First-principles data

Calculations on C1 Se1 Si2 Te5 (P3m1, trigonal) (at a pressure of 4 GPa) with DFT-LDA (remark: doubtful: the cell's symmetry or starting geometry may have kept it from a lower structure) yield a DOS within ~0.2 eV of EF of 0.535 states/eV per atom.
With vdW-DF-cx, we obtain for rutile VO2 a DOS within ~0.2 eV of EF of 0.506 states/eV per atom, a spin polarization near the Fermi level of 82.55 % and a maximum spin magnetic moment on a single atom of 1.011 μ_B.